Relaxed structures from a DFT study of interstitial O near the interface of amorphous ZrO2 on amorphous SiO2

They can include metastable forms and reference structures, such as a clean host or a free molecule. Learned potentials proposed many of the starting structures, and made any amorphous part.

A periodic cell (O151Si35Zr40, charge -2), relaxed in r2SCAN:
226
Lattice="11 0 0 0 11 0 0 0 24.5741" pbc="T T T"
O 7.059 3.686 0.081
Zr 8.066 7.397 0.147
Si 8.001 2.346 0.188
Zr 3.312 10.806 0.209
O 1.256 3.267 0.557
O 0.787 8.74 0.628
O 7.015 1.242 0.897
Zr 4.325 7.62 0.917
O 9.325 2.778 1.052
Zr 10.602 4.621 1.183
O 6.252 8.039 1.25
O 1.607 0.324 1.271
O 8.725 5.762 1.333
Zr 10.785 10.434 1.443
O 8.996 8.714 1.51
Zr 7.26 10.112 1.541
O 3.935 0.945 1.863
O 3.483 9.328 1.872
O 8.994 0.186 2.082
Zr 2.181 2.162 2.163
O 0.545 5.946 2.343
O 4.078 3.395 2.511
O 3.344 6.744 2.455
Zr 5.618 1.999 2.687
O 7.364 3.006 2.915
O 5.825 10.88 2.933
O 0.161 1.499 2.958
Zr 7.783 5.001 3.009
O 0.174 9.209 3.102
Zr 9.25 1.952 3.215
O 9.742 4.174 3.224
Zr 1.579 7.672 3.286
O 5.858 5.539 3.411
O 7.553 9.286 3.44
O 1.493 3.586 3.454
Zr 3.684 10.507 3.523
Zr 3.89 5.111 3.671
Zr 9.33 8.379 3.657
O 2.545 1.107 4.007
O 8.218 6.675 4.113
Zr 0.246 5.085 4.428
O 8.238 0.688 4.526
O 2.74 8.821 4.462
O 2.142 6.054 4.634
O 10.89 7.172 4.597
O 5.41 1.785 4.651
Zr 6.663 10.295 4.963
Zr 1.122 2.118 5.133
O 4.669 10.287 5.216
O 9.933 2.501 5.296
O 3.765 3.934 5.335
O 7.429 4.449 5.312
Zr 6.579 6.369 5.523
O 6.152 8.322 5.452
O 0.218 0.287 5.625
O 4.522 6.321 5.573
O 9.26 9.029 5.606
O 1.18 4.014 5.897
O 9.989 5.348 6.096
Zr 4.16 8.425 6.183
Zr 9.199 0.488 6.33
Zr 4.456 2.311 6.369
Zr 8.76 3.747 6.595
O 2.409 1.741 6.721
Zr 2.713 5.254 6.67
Zr 9.864 7.319 6.686
O 7.33 10.762 6.84
O 2.94 9.879 7.039
O 7.863 6.799 7.065
Zr 1.02 10.197 7.074
O 0.624 8.222 7.263
O 4.933 0.716 7.523
O 8.444 1.933 7.5
O 3.13 7.114 7.526
O 5.931 3.054 7.615
O 5.048 8.893 7.942
O 10.114 10.49 7.903
O 1.137 5.59 7.975
O 3.355 3.786 8.051
O 0.07 2.945 8.161
O 8.743 4.508 8.437
O 5.589 5.967 8.425
Zr 6.732 1.09 8.499
O 1.543 0.234 8.763
Zr 1.847 2.293 8.821
Zr 3.792 10.584 8.829
O 9.79 6.859 8.87
Zr 1.66 7.375 9.009
Zr 10.691 4.622 9.207
Zr 7.757 6.292 9.162
Zr 5.134 4.119 9.27
Zr 4.792 7.648 9.494
O 3.082 8.853 9.622
O 8.225 0.147 9.702
O 6.879 7.997 9.694
O 3.544 1.507 9.804
O 5.713 10.741 9.754
Zr 10.259 10.573 9.913
O 0.454 8.822 9.956
O 6.186 2.462 10.183
O 3.248 6.326 10.17
O 6.755 4.92 10.293
O 0.692 6.056 10.408
O 1.238 3.577 10.463
Zr 7.174 9.7 10.828
O 0.072 1.081 10.881
O 9.546 3.845 10.922
O 4.014 3.929 11.048
O 9.231 9.258 11.086
Zr 10.379 7.521 11.158
O 8.621 6.536 11.28
O 5.132 8.649 11.405
Zr 4.405 1.907 11.621
Zr 7.582 3.562 11.561
Zr 2.364 5.228 11.656
Zr 10.836 2.65 12.021
O 4.177 10.998 12.111
O 1.055 7.093 12.487
O 7.274 10.789 12.456
O 8.772 2.007 12.554
Si 4.405 9.488 12.588
O 2.652 2.185 12.651
O 6.279 2.211 12.802
O 7.504 5.018 12.836
Si 8.188 6.531 13.014
O 7.263 7.911 12.965
O 0.792 4.35 13.098
Si 7.511 1.173 13.193
O 3.456 5.892 13.236
O 3.058 8.794 13.176
O 9.763 7.296 13.252
O 1.724 10.89 13.77
Si 1.881 1.484 13.897
O 0.349 1.987 13.879
Si 0.288 7.23 13.898
O 5.397 9.562 13.88
Si 6.445 8.413 14.293
Si 2.122 9.452 14.319
O 9.553 4.115 14.527
Si 0.16 4.451 14.625
Si 4.325 6.016 14.573
O 0.773 8.6 14.596
O 8.099 6.302 14.734
O 5.511 7.133 14.688
O 7.686 0.855 14.768
O 4.932 4.516 14.814
O 0.379 6.038 14.956
O 2.758 1.82 15.21
O 7.461 9.184 15.346
Si 8.432 4.901 15.442
O 2.935 9.581 15.701
Si 7.911 10.679 15.85
O 0.703 3.76 15.982
O 7.177 3.968 15.953
O 3.474 6.338 15.956
Si 5.566 3.895 16.162
O 9.443 10.799 16.411
O 4.976 2.403 16.463
Si 3.428 1.939 16.662
O 9.278 5.235 16.782
O 0.428 1.367 17.127
O 7.079 0.083 17.172
Si 3.368 9.975 17.183
Si 0.933 2.915 17.327
O 4.982 4.758 17.428
Si 4.138 6.149 17.424
O 4.931 9.733 17.401
O 3.232 0.553 17.457
O 2.54 2.975 17.551
Si 10.101 0.599 17.66
O 5.254 7.251 17.802
O 2.528 9.069 18.217
Si 6.202 10.248 18.211
Si 8.98 5.647 18.287
O 9.195 1.771 18.378
O 7.624 6.46 18.402
O 3.002 6.418 18.559
O 0.179 3.43 18.686
O 10.209 6.55 18.797
O 6.96 8.933 18.783
Si 6.447 7.405 18.865
O 10.422 10.547 18.856
O 8.749 4.302 19.148
Si 9.711 3.026 19.286
Si 2.646 7.85 19.271
O 5.922 0.194 19.492
O 1.237 7.692 19.993
Si 10.711 7.247 20.15
Si 9.855 10.188 20.335
O 5.994 7.01 20.376
O 3.748 8.303 20.386
O 9.858 8.583 20.498
O 8.347 10.719 20.525
Si 6.917 0.429 20.744
O 9.637 2.695 20.887
O 7.123 2.011 20.952
O 10.543 6.159 21.342
Si 4.772 7.476 21.34
O 10.791 10.907 21.441
Si 8.288 2.749 21.806
O 3.925 6.222 21.901
O 6.223 10.833 22.066
O 7.773 4.238 22.172
O 5.406 8.398 22.528
O 0.911 1.876 22.832
Si 0.345 0.339 22.89
O 5.201 4.202 22.909
Si 10.707 6.573 22.903
O 1.057 7.515 22.875
O 2.577 4.1 22.957
Si 3.866 5.111 23.095
O 8.469 1.976 23.232
Si 6.128 9.704 23.195
O 1.641 10.284 23.176
Si 6.704 4.61 23.351
O 9.469 7.469 23.363
Si 1.968 2.782 23.698
O 6.816 6.149 23.738
Si 1.563 8.704 23.81
O 10.827 5.321 23.913
O 7.516 9.376 23.961
O 10.369 0.042 24.112
O 3.139 1.756 24.131
O 3.163 8.645 24.06
O 5.261 10.279 24.448
O 3.914 5.913 24.488

A periodic cell (O151Si35Zr40, charge -2), relaxed in r2SCAN:
226
Lattice="11 0 0 0 11 0 0 0 24.5741" pbc="T T T"
O 7.028 3.698 0.126
Si 7.991 2.374 0.223
Zr 8.059 7.367 0.152
Zr 3.306 10.799 0.197
O 1.286 3.249 0.553
O 0.745 8.746 0.554
O 7.019 1.24 0.904
Zr 4.341 7.615 0.893
O 9.309 2.796 1.101
O 1.634 0.311 1.222
Zr 10.615 4.623 1.151
O 6.263 8.014 1.28
O 9.013 8.733 1.437
Zr 10.793 10.453 1.41
O 8.742 5.817 1.46
Zr 7.235 10.092 1.515
O 3.954 0.902 1.889
O 3.384 9.25 1.939
O 8.976 0.149 2.075
Zr 2.189 2.11 2.17
O 0.638 5.878 2.291
O 3.461 6.693 2.464
O 4.12 3.38 2.555
Zr 5.633 1.982 2.786
O 0.156 1.399 2.858
O 7.379 3.011 3.006
O 0.22 9.171 3.02
O 5.842 10.828 2.966
Zr 9.268 1.908 3.198
Zr 7.88 5.006 3.193
Zr 1.693 7.676 3.238
O 9.809 4.131 3.251
O 7.537 9.164 3.384
O 1.499 3.466 3.503
Zr 9.352 8.322 3.482
Zr 3.728 10.46 3.552
Zr 3.978 5.085 3.743
O 5.964 5.501 3.657
O 2.536 1.015 4.023
O 8.361 6.659 4.322
Zr 0.359 5.028 4.385
O 8.222 0.638 4.502
O 10.951 7.154 4.469
O 2.2 6.011 4.598
O 2.737 8.774 4.557
O 5.322 1.718 4.71
Zr 6.723 10.149 4.962
Zr 1.189 2.042 5.205
O 4.729 10.16 5.244
O 10.029 2.357 5.278
O 3.766 3.837 5.344
O 9.32 9.108 5.409
O 7.613 4.413 5.48
O 4.503 6.257 5.65
O 6.214 8.182 5.58
O 0.308 0.177 5.651
Zr 6.569 6.214 5.797
O 1.218 3.965 5.927
O 10.138 5.326 6.067
Zr 9.249 0.381 6.253
Zr 9.915 7.333 6.336
Zr 4.209 8.362 6.262
Zr 4.411 2.235 6.507
Zr 9.023 3.645 6.664
Zr 2.743 5.165 6.713
O 7.377 10.676 6.82
O 2.352 1.661 6.867
O 8.104 6.885 7.116
Zr 1.042 10.019 7.074
O 0.585 8.034 7.248
O 2.975 9.767 7.196
O 8.528 1.829 7.472
O 4.963 0.583 7.611
O 5.987 2.933 7.6
O 3.175 7.041 7.574
O 10.127 10.348 7.859
O 3.554 3.815 7.981
O 1.208 5.487 8.149
O 5.888 5.866 8.098
O 5.121 8.834 8.073
O 0.029 2.984 8.174
Zr 6.789 1.035 8.465
O 8.804 4.428 8.469
O 1.457 10.976 8.863
Zr 1.562 2.004 9.032
Zr 7.832 6.191 9.049
Zr 3.822 10.472 9.009
Zr 1.74 7.28 9.07
Zr 5.229 4.091 9.222
Zr 10.754 4.628 9.379
O 9.813 6.564 9.412
Zr 4.914 7.477 9.524
O 3.49 1.51 9.609
O 8.26 10.99 9.643
O 3.175 8.613 9.738
O 7.042 7.866 9.803
O 0.471 8.73 9.871
Zr 10.304 10.493 9.856
O 5.744 10.887 9.97
O 6.302 2.501 10.098
O 3.592 5.973 10.057
O 6.711 5.096 10.427
O 0.033 1.249 10.59
O 1.238 3.494 10.55
O 1.012 6.082 10.685
Zr 7.245 9.642 10.871
O 4.158 3.688 10.998
O 9.53 4.008 11.056
O 9.297 9.199 11.108
Zr 10.439 7.497 11.234
Zr 4.563 1.654 11.385
O 5.184 8.516 11.358
O 3.711 10.696 11.471
Zr 2.591 4.907 11.602
Zr 7.552 3.689 11.742
Zr 10.761 2.663 12.095
O 9.019 6.545 12.322
Si 4.212 9.418 12.309
O 8.778 2.006 12.518
O 7.507 10.73 12.473
O 6.233 2.003 12.646
O 2.991 2.058 12.61
O 0.631 7.732 12.761
O 3.409 5.87 13.135
O 7.281 8.247 13.126
Si 7.533 1.148 13.158
O 0.908 4.249 13.168
O 3.064 8.656 13.175
O 7.438 4.308 13.496
O 5.229 9.873 13.531
O 0.53 1.585 13.559
Si 8.46 7.25 13.656
Si 2.111 1.463 13.829
O 2.385 10.912 14.108
Si 6.152 8.723 14.213
Si 0.19 7.692 14.298
O 9.648 4.146 14.374
O 9.632 8.146 14.367
Si 4.253 6.108 14.487
O 5.285 7.376 14.455
Si 2.51 9.384 14.525
Si 0.182 4.626 14.622
O 7.579 0.976 14.761
O 4.94 4.668 14.785
O 7.86 6.308 14.794
O 0.363 6.207 14.896
O 2.602 2.268 15.132
Si 8.206 4.712 15.075
O 1.128 8.754 15.069
O 6.995 9.418 15.427
O 3.525 9.308 15.794
O 3.385 6.405 15.851
Si 7.602 10.858 15.921
O 0.654 3.907 15.991
O 7.069 3.856 15.977
Si 5.477 3.959 16.146
O 4.796 2.51 16.469
Si 3.252 2.045 16.581
O 9.09 5.12 16.552
O 9.097 10.857 16.563
O 0.151 1.48 17.042
O 6.648 0.31 17.143
O 3.004 0.526 17.053
Si 0.764 2.987 17.3
Si 4.096 6.287 17.309
Si 3.324 9.973 17.251
O 4.917 4.889 17.382
O 2.356 2.912 17.624
O 5.201 7.448 17.557
Si 9.903 0.679 17.707
Si 8.818 5.633 18.027
O 2.273 9.112 18.133
O 4.637 9.926 18.133
O 7.52 6.559 18.178
Si 6.113 10.429 18.371
O 9.021 1.812 18.497
O 2.993 6.528 18.469
O 0.009 3.521 18.643
Si 6.394 7.56 18.647
O 6.983 9.081 18.63
O 10.043 6.514 18.66
O 10.335 10.623 18.862
O 8.553 4.374 19.035
Si 2.496 7.901 19.198
Si 9.554 3.147 19.272
O 6.034 0.344 19.675
O 1.095 7.602 19.874
Si 10.557 7.195 20.019
O 5.863 7.183 20.146
Si 9.84 10.188 20.344
O 3.538 8.343 20.38
O 9.775 8.575 20.404
O 8.378 10.758 20.718
Si 6.989 0.535 20.935
O 9.617 2.902 20.892
O 7.158 2.121 21.094
Si 4.69 7.55 21.209
O 10.442 6.156 21.271
O 10.857 10.858 21.413
O 3.972 6.234 21.827
Si 8.333 2.893 21.882
O 6.239 10.96 22.24
O 7.789 4.364 22.269
O 5.374 8.475 22.386
O 0.947 1.875 22.806
Si 10.662 6.568 22.827
O 1.016 7.516 22.81
Si 0.379 0.339 22.858
O 2.583 4.105 22.932
O 5.186 4.213 22.918
Si 3.858 5.144 23.041
Si 6.105 9.686 23.199
O 1.671 10.286 23.152
O 8.549 2.084 23.281
O 9.414 7.434 23.323
Si 6.661 4.638 23.415
Si 1.999 2.779 23.683
O 6.71 6.173 23.836
Si 1.548 8.693 23.758
O 10.789 5.326 23.874
O 7.491 9.32 23.947
O 10.39 0.068 24.08
O 3.171 1.741 24.111
O 3.145 8.638 24.055
O 3.862 5.958 24.429
O 5.252 10.152 24.523

A periodic cell (O151Si35Zr40), relaxed in r2SCAN:
226
Lattice="11 0 0 0 11 0 0 0 24.5741" pbc="T T T"
O 7.046 3.713 0.082
Zr 8.062 7.368 0.116
Si 8.007 2.395 0.196
Zr 3.298 10.784 0.232
O 0.769 8.729 0.521
O 1.233 3.289 0.551
O 7.039 1.277 0.929
Zr 4.34 7.599 0.911
O 9.318 2.821 1.088
Zr 10.627 4.657 1.176
O 6.259 8.004 1.229
O 1.615 0.308 1.27
Zr 10.796 10.392 1.336
O 9.049 8.747 1.393
O 8.732 5.879 1.508
Zr 7.261 10.095 1.487
O 3.98 0.891 1.887
O 3.372 9.257 1.946
O 9.028 0.16 2.026
Zr 2.244 2.152 2.102
O 0.648 5.928 2.317
O 4.178 3.379 2.518
O 3.461 6.699 2.506
Zr 5.678 1.968 2.71
O 0.208 1.528 2.968
O 7.392 3.039 3.006
O 0.218 9.165 3.001
O 5.841 10.79 2.953
Zr 9.265 1.923 3.15
Zr 7.883 5.023 3.22
O 9.828 4.163 3.254
Zr 1.69 7.703 3.261
O 7.529 9.104 3.305
O 1.617 3.566 3.447
Zr 9.354 8.284 3.421
Zr 3.736 10.474 3.554
Zr 3.962 5.06 3.722
O 5.954 5.49 3.698
O 2.578 1.053 3.979
O 8.183 0.608 4.409
Zr 0.376 5.057 4.39
O 8.366 6.659 4.377
O 10.945 7.169 4.477
O 2.741 8.803 4.574
O 5.366 1.696 4.65
O 2.207 6.023 4.662
Zr 6.713 10.081 4.891
Zr 1.133 2.025 5.048
O 10 2.351 5.231
O 9.231 9.119 5.332
O 4.712 10.198 5.29
O 3.86 3.86 5.39
O 7.642 4.42 5.514
O 6.169 8.158 5.525
O 0.292 0.168 5.674
O 4.474 6.282 5.678
Zr 6.54 6.193 5.803
O 1.253 3.91 5.888
Zr 9.222 0.36 6.13
O 10.181 5.354 6.111
Zr 9.843 7.367 6.309
Zr 4.159 8.381 6.257
Zr 4.444 2.143 6.376
O 2.404 1.599 6.704
Zr 9.088 3.644 6.659
Zr 2.767 5.169 6.681
O 7.306 10.65 6.767
O 8.07 6.823 7.156
O 0.51 8.079 7.216
Zr 0.908 10.135 7.239
O 8.419 1.832 7.257
O 2.831 9.7 7.455
O 5.958 2.873 7.603
O 3.221 7.003 7.628
O 4.891 0.563 7.659
O 9.859 10.299 7.813
O 3.441 3.662 8.013
O 5.128 8.741 8.01
O 0.034 3.044 8.105
O 1.27 5.517 8.135
O 5.872 5.756 8.123
Zr 6.801 0.951 8.319
Zr 1.845 2.244 8.649
O 8.816 4.257 8.581
O 0.929 0.435 8.778
Zr 1.673 7.424 8.924
Zr 7.842 6.075 9.071
Zr 4.032 10.345 9.108
Zr 5.214 3.987 9.203
Zr 10.838 4.625 9.354
O 9.837 6.529 9.368
Zr 4.898 7.352 9.47
O 3.326 1.232 9.668
O 6.098 10.451 9.748
O 8.433 1.107 9.758
O 3.196 8.506 9.804
O 0.437 8.939 9.765
Zr 10.125 10.762 9.818
O 6.931 7.602 9.944
O 5.977 2.236 10.137
O 3.838 5.784 10.14
O 6.893 4.647 10.282
O 1.321 3.52 10.422
Zr 7.967 2.902 10.716
O 1.097 6.279 10.65
O 3.758 3.494 10.765
O 9.064 9.249 10.779
O 9.803 3.76 11.038
Zr 10.439 7.66 11.083
O 10.832 0.917 11.226
Zr 7.06 9.355 11.163
O 5.112 8.31 11.471
O 3.916 10.579 11.462
Zr 4.182 1.64 11.62
Zr 2.608 5.108 11.698
Zr 0.199 2.627 12.051
O 4.329 3.837 12.087
O 8.956 6.631 12.062
Si 4.195 9.291 12.395
O 7.447 10.857 12.357
O 2.329 1.843 12.512
O 7.899 2.41 12.599
O 0.387 7.826 12.784
O 5.496 1.47 13.076
Si 7.066 1.155 13.229
O 1.018 4.346 13.174
O 7.258 8.191 13.184
O 2.912 8.74 13.196
O 3.362 6.064 13.277
Si 8.389 7.035 13.497
O 5.237 9.732 13.591
O 0.269 1.919 13.946
Si 1.794 1.423 14.015
O 1.874 10.853 14.217
O 7.689 5.845 14.329
Si 0.065 7.572 14.337
Si 6.177 8.668 14.352
O 9.627 4.155 14.458
O 9.458 7.766 14.483
Si 0.227 4.544 14.626
Si 4.269 6.101 14.606
Si 2.279 9.358 14.565
O 5.352 7.328 14.653
O 7.493 0.914 14.77
O 4.996 4.652 14.788
O 0.422 6.117 14.898
O 2.756 2.152 15.07
O 0.971 8.622 15.148
Si 8.377 4.758 15.321
O 7.057 9.387 15.505
O 3.389 9.333 15.738
O 7.183 3.808 15.899
Si 7.683 10.851 15.949
O 0.669 3.849 16.015
O 3.452 6.337 16.003
Si 5.568 3.924 16.129
O 4.924 2.461 16.419
O 9.228 10.884 16.458
Si 3.378 2.005 16.552
O 9.077 5.465 16.595
O 3.103 0.526 17.111
O 0.318 1.414 17.071
Si 3.372 9.953 17.226
O 6.854 0.3 17.256
Si 0.891 2.936 17.321
O 5.065 4.819 17.407
Si 4.215 6.213 17.434
O 2.497 2.936 17.549
Si 10.014 0.639 17.666
O 5.348 7.345 17.67
O 4.796 9.835 17.895
Si 8.939 5.717 18.175
O 2.387 9.091 18.172
O 9.153 1.794 18.448
Si 6.183 10.392 18.391
O 7.652 6.573 18.489
O 3.126 6.497 18.6
O 0.166 3.459 18.68
O 10.227 6.528 18.699
Si 6.464 7.548 18.822
O 7.039 9.063 18.755
O 10.361 10.554 18.818
O 8.717 4.326 18.956
Si 9.691 3.093 19.268
Si 2.607 7.903 19.262
O 5.965 0.278 19.704
O 1.21 7.634 19.956
Si 10.676 7.222 20.08
O 5.908 7.165 20.297
Si 9.866 10.185 20.32
O 3.638 8.411 20.422
O 9.846 8.574 20.437
O 8.392 10.749 20.662
Si 6.994 0.514 20.907
O 9.669 2.867 20.886
O 7.197 2.099 21.023
O 10.494 6.152 21.292
Si 4.714 7.577 21.309
O 10.886 10.893 21.366
Si 8.356 2.863 21.844
O 3.936 6.288 21.9
O 7.806 4.336 22.209
O 6.284 10.982 22.25
O 5.386 8.5 22.482
Si 0.411 0.346 22.817
O 0.986 1.88 22.791
Si 10.681 6.588 22.845
O 1.054 7.507 22.802
O 5.196 4.227 22.877
O 2.587 4.12 22.953
Si 3.868 5.147 23.066
O 1.703 10.291 23.135
Si 6.12 9.736 23.234
O 8.548 2.068 23.259
O 9.44 7.479 23.31
Si 6.684 4.636 23.353
Si 1.978 2.809 23.701
Si 1.585 8.693 23.73
O 6.763 6.173 23.759
O 10.777 5.362 23.908
O 10.416 0.063 24.03
O 7.511 9.361 23.974
O 3.174 8.641 24.064
O 3.122 1.802 24.265
O 3.904 5.92 24.481
O 5.272 10.238 24.546

A periodic cell (O151Si35Zr40, charge -1, net moment 1 μB), relaxed in r2SCAN:
226
Lattice="11 0 0 0 11 0 0 0 24.5741" pbc="T T T"
O 7.065 3.677 0.09
Zr 8.047 7.39 0.127
Si 8.024 2.349 0.19
Zr 3.271 10.774 0.255
O 1.207 3.288 0.569
O 0.775 8.672 0.551
O 7.049 1.232 0.905
Zr 4.322 7.6 0.93
O 9.34 2.786 1.062
Zr 10.597 4.66 1.184
O 1.545 0.297 1.327
O 8.709 5.768 1.329
O 6.246 8.039 1.255
Zr 10.762 10.313 1.337
O 9.012 8.71 1.484
Zr 7.289 10.113 1.54
O 3.933 0.902 1.886
O 3.433 9.3 1.898
O 9.066 0.184 2.073
Zr 2.209 2.179 2.141
O 0.53 5.988 2.363
O 4.129 3.362 2.46
O 3.355 6.726 2.479
Zr 5.651 1.976 2.668
O 7.391 2.991 2.929
O 5.845 10.859 2.928
Zr 7.77 4.994 3.006
O 0.237 1.691 3.067
O 0.191 9.176 3.065
Zr 9.286 1.964 3.207
O 9.761 4.195 3.232
Zr 1.62 7.684 3.307
O 1.684 3.708 3.436
O 5.84 5.49 3.432
O 7.587 9.28 3.426
Zr 3.689 10.511 3.544
Zr 3.832 5.039 3.647
Zr 9.354 8.36 3.648
O 2.592 1.137 4.025
O 8.219 6.667 4.102
Zr 0.257 5.114 4.427
O 8.27 0.68 4.512
O 2.741 8.844 4.508
O 5.437 1.775 4.64
O 10.902 7.184 4.636
O 2.152 6.078 4.664
Zr 6.698 10.284 4.949
Zr 1.135 2.144 5.104
O 4.7 10.289 5.224
O 9.93 2.508 5.322
O 7.439 4.447 5.326
O 3.808 3.952 5.368
Zr 6.565 6.356 5.504
O 6.179 8.322 5.458
O 0.247 0.305 5.621
O 4.523 6.348 5.605
O 9.264 9.03 5.593
O 1.194 4.023 5.886
O 10.006 5.354 6.123
Zr 4.189 8.438 6.201
Zr 9.228 0.517 6.313
Zr 4.468 2.281 6.341
Zr 8.772 3.763 6.605
O 2.425 1.756 6.727
Zr 2.733 5.278 6.667
Zr 9.873 7.337 6.681
O 7.353 10.774 6.833
O 7.868 6.789 7.067
O 2.962 9.883 7.071
Zr 1.045 10.22 7.075
O 0.633 8.243 7.279
O 4.937 0.697 7.52
O 8.454 1.944 7.502
O 5.917 3.035 7.622
O 3.162 7.118 7.565
O 10.136 10.514 7.897
O 1.145 5.605 7.981
O 5.073 8.892 7.971
O 3.356 3.82 8.082
O 0.073 2.97 8.167
O 5.623 5.932 8.446
Zr 6.75 1.066 8.452
O 8.723 4.501 8.482
O 1.563 0.259 8.778
Zr 1.862 2.316 8.792
O 9.791 6.867 8.884
Zr 3.805 10.593 8.856
Zr 1.671 7.387 9.008
Zr 7.768 6.301 9.146
Zr 10.7 4.645 9.206
Zr 5.124 4.111 9.261
Zr 4.794 7.642 9.508
O 3.093 8.856 9.642
O 8.233 0.15 9.7
O 6.89 7.988 9.724
O 3.581 1.557 9.789
O 5.726 10.767 9.766
Zr 10.258 10.582 9.908
O 0.468 8.838 9.973
O 6.272 2.491 10.159
O 3.257 6.323 10.185
O 6.721 4.991 10.415
O 0.701 6.075 10.42
O 1.228 3.587 10.471
Zr 7.175 9.716 10.829
O 0.047 1.075 10.911
O 9.522 3.84 10.938
O 4.017 3.923 11.061
O 9.23 9.261 11.085
Zr 10.416 7.555 11.175
O 8.659 6.534 11.297
O 5.124 8.646 11.406
Zr 7.566 3.476 11.467
Zr 4.357 1.91 11.637
Zr 2.376 5.228 11.66
Zr 10.846 2.658 12.023
O 4.114 10.985 12.05
O 1.018 7.096 12.522
O 7.264 10.807 12.46
O 8.741 2.033 12.575
O 2.613 2.162 12.648
Si 4.362 9.49 12.562
O 7.266 5.173 12.708
O 6.259 2.228 12.786
Si 8.178 6.618 12.937
O 7.253 7.978 12.964
O 0.801 4.348 13.105
Si 7.484 1.185 13.209
O 3.46 5.887 13.245
O 3.028 8.787 13.166
O 9.722 7.361 13.3
O 1.698 10.874 13.796
Si 1.854 1.467 13.912
O 0.329 1.989 13.888
Si 0.251 7.238 13.932
O 5.352 9.613 13.857
Si 6.399 8.473 14.278
Si 2.116 9.436 14.337
O 9.552 4.044 14.512
Si 0.16 4.427 14.624
Si 4.34 6.023 14.575
O 8 6.096 14.566
O 0.772 8.584 14.644
O 5.504 7.172 14.673
O 7.634 0.875 14.783
O 4.986 4.537 14.812
O 0.312 6.021 14.958
O 2.751 1.82 15.202
O 7.432 9.204 15.336
Si 8.428 4.796 15.431
O 2.961 9.56 15.696
Si 7.897 10.694 15.855
O 0.692 3.762 15.993
O 7.186 3.881 15.959
O 3.49 6.322 15.959
Si 5.566 3.873 16.166
O 4.963 2.386 16.447
O 9.441 10.816 16.372
Si 3.418 1.922 16.659
O 9.227 5.317 16.721
O 0.432 1.361 17.116
O 7.095 0.076 17.198
Si 3.376 9.957 17.185
Si 0.936 2.906 17.332
O 3.216 0.535 17.448
O 5.002 4.746 17.429
Si 4.147 6.134 17.432
O 4.942 9.738 17.404
O 2.542 2.967 17.547
Si 10.101 0.591 17.639
O 5.251 7.248 17.809
O 2.541 9.042 18.211
Si 6.205 10.246 18.231
Si 8.964 5.656 18.262
O 9.202 1.759 18.369
O 7.612 6.462 18.414
O 3.007 6.39 18.562
O 0.181 3.424 18.684
O 10.204 6.538 18.766
O 6.95 8.929 18.81
O 10.407 10.518 18.816
Si 6.434 7.402 18.885
O 8.74 4.283 19.071
Si 9.709 3.02 19.27
Si 2.644 7.825 19.27
O 5.925 0.198 19.505
O 1.226 7.666 19.969
Si 10.697 7.234 20.127
Si 9.861 10.179 20.307
O 5.98 6.994 20.389
O 3.732 8.279 20.398
O 9.853 8.574 20.476
O 8.363 10.728 20.529
Si 6.927 0.43 20.753
O 9.632 2.72 20.874
O 7.129 2.012 20.961
O 10.508 6.148 21.318
Si 4.762 7.464 21.356
O 10.837 10.901 21.382
Si 8.292 2.757 21.807
O 3.923 6.211 21.93
O 6.234 10.835 22.074
O 7.765 4.24 22.177
O 5.401 8.399 22.531
Si 0.365 0.323 22.843
O 0.926 1.862 22.827
O 1.052 7.509 22.798
O 5.192 4.178 22.929
Si 10.691 6.578 22.874
O 2.572 4.085 22.978
Si 3.862 5.093 23.117
O 8.492 1.987 23.233
Si 6.104 9.711 23.203
O 1.663 10.274 23.16
O 9.456 7.475 23.345
Si 6.695 4.595 23.359
Si 1.936 2.787 23.727
O 6.795 6.138 23.743
Si 1.58 8.673 23.748
O 10.826 5.346 23.908
O 10.363 0 24.038
O 7.491 9.383 23.98
O 3.166 8.615 24.061
O 3.077 1.776 24.268
O 5.218 10.294 24.438
O 3.911 5.891 24.515
